DFT results

TASK predicts that O vacancy close to the GaAs(110)/HfO2 interface (5.4 Å into the amorphous HfO2 from interface 1, the upper (110) face of GaAs against HfO2, at a site bonded to 3 Hf) (remark: one site in one model; shallow levels aren't counted; a lower structure may be missing) has a thermodynamically stable charge state for E_F at the GaAs valence band maximum of 2 e and an equilibrium charge state with E_F at the conduction band edge of GaAs of 0.00 e.